DFT results

Crystal	Space group	Method	Result
AlGa4Zn3Y2	P-4m2	r²SCAN	electrons per atom (filled shells, Ga 4p) 2.8; band centre from the Fermi level (filled shells, Ga 4p) -3.50 eV; electrons per atom (filled shells, Al 3p) 2.3; band centre from the Fermi level (filled shells, Al 3p) -4.40 eV
Al5Ag5LaBa	Pmmm	r²SCAN	electrons per atom (filled shells, Ba 5p) 6.0; band centre from the Fermi level (filled shells, Ba 5p) -13.32 eV; electrons per atom (filled shells, La 5d) 2.3; band centre from the Fermi level (filled shells, La 5d) -2.07 eV; electrons per atom (filled shells, La 4f) 0.1; band centre from the Fermi level (filled shells, La 4f) -1.85 eV
SnIrCa	P4/nmm	r2SCAN+rVV10	electrons per atom (filled shells, Ir 5d) 8.3; band centre from the Fermi level (filled shells, Ir 5d) -2.80 eV; electrons per atom (filled shells, Sn 5s) 1.5; band centre from the Fermi level (filled shells, Sn 5s) -7.99 eV; electrons per atom (filled shells, Sn 5p) 3.3; band centre from the Fermi level (filled shells, Sn 5p) -3.12 eV
HoNd2Rb3Te6	C2/m	r2SCAN+rVV10	electrons per atom (filled shells, Te 5p) 4.8; band centre from the valence band top (filled shells, Te 5p) -1.57 eV
Lu5NiPb3	P63/mcm	r²SCAN	electrons per atom (filled shells, Lu 5d) 2.1; band centre from the Fermi level (filled shells, Lu 5d) -2.29 eV; electrons per atom (filled shells, Lu 4f) 14; band centre from the Fermi level (filled shells, Lu 4f) -5.46 eV; electrons per atom (filled shells, Ni 3d) 8.9; band centre from the Fermi level (filled shells, Ni 3d) -2.15 eV
Cs2RbPu3F12	R-3m	r2SCAN+U	electrons per atom (filled shells, Pu 5f) 5.2; band centre from the valence band top (filled shells, Pu 5f) -0.60 eV; electrons per atom (filled shells, F 2p) 5.6; band centre from the valence band top (filled shells, F 2p) -5.32 eV
C30H24Cl2N8O2	P-1	r2SCAN+rVV10	electrons per atom (filled shells, C 2p) 2.8; band centre from the valence band top (filled shells, C 2p) -4.94 eV; electrons per atom (filled shells, H 1s) 0.7; band centre from the valence band top (filled shells, H 1s) -6.05 eV; electrons per atom (filled shells, O 2p) 4.5; band centre from the valence band top (filled shells, O 2p) -4.46 eV
Sc2Y2Ge2O	I4/mmm	r²SCAN	electrons per atom (filled shells, Ge 4p) 3.4; band centre from the Fermi level (filled shells, Ge 4p) -2.49 eV; electrons per atom (filled shells, O 2p) 4.9; band centre from the Fermi level (filled shells, O 2p) -6.75 eV
hannayite ((NH4)2Mg3(HPO4)4·8H2O)	-	r2SCAN+rVV10	electrons per atom (filled shells, O 2p) 5.1; band centre from the valence band top (filled shells, O 2p) -2.91 eV
Hg3GaBr	C2	r2SCAN+rVV10	electrons per atom (filled shells, Hg 5d) 9.9; band centre from the Fermi level (filled shells, Hg 5d) -7.28 eV; electrons per atom (filled shells, Ga 4s) 1.7; band centre from the Fermi level (filled shells, Ga 4s) -5.91 eV; electrons per atom (filled shells, Ga 4p) 2.3; electrons per atom (filled shells, Br 4p) 5.5
AlZn2IrLa	Imm2	r²SCAN	electrons per atom (filled shells, La 5d) 2.3; band centre from the Fermi level (filled shells, La 5d) -2.56 eV; electrons per atom (filled shells, La 4f) 0.2; band centre from the Fermi level (filled shells, La 4f) -1.68 eV; electrons per atom (filled shells, Ir 5d) 8.3; band centre from the Fermi level (filled shells, Ir 5d) -2.60 eV
Rh4Hf3As4	Pm	r²SCAN	electrons per atom (filled shells, As 4p) 3.6; band centre from the Fermi level (filled shells, As 4p) -4.47 eV
NpSrKCl6	P-31c	r2SCAN+U	electrons per atom (filled shells, K 3p) 6.0; band centre from the valence band top (filled shells, K 3p) -13.07 eV; electrons per atom (filled shells, Np 6d) 1.6; electrons per atom (filled shells, Np 5f) 4.2; band centre from the valence band top (filled shells, Np 5f) -0.21 eV; electrons per atom (filled shells, Cl 3p) 5.6
Pb3Cu3P4O16	C2/c	r2SCAN+U	electrons per atom (filled shells, Pb 6s) 1.9; band centre from the valence band top (filled shells, Pb 6s) -4.94 eV; electrons per atom (filled shells, Pb 6p) 0.8; band centre from the valence band top (filled shells, Pb 6p) -3.62 eV; electrons per atom (filled shells, Cu 3d) 9.2; band centre from the valence band top (filled shells, Cu 3d) -3.38 eV
Pt6NiSb	Fmmm	r²SCAN	electrons per atom (filled shells, Ni 3d) 8.8; band centre from the Fermi level (filled shells, Ni 3d) -1.79 eV; electrons per atom (filled shells, Pt 5d) 9.0; band centre from the Fermi level (filled shells, Pt 5d) -3.40 eV; electrons per atom (filled shells, Sb 5s) 1.6; band centre from the Fermi level (filled shells, Sb 5s) -10.84 eV
Pt4CaBa2Sb3	P-4m2	r2SCAN+rVV10	electrons per atom (filled shells, Sb 5p) 3.8; band centre from the Fermi level (filled shells, Sb 5p) -3.66 eV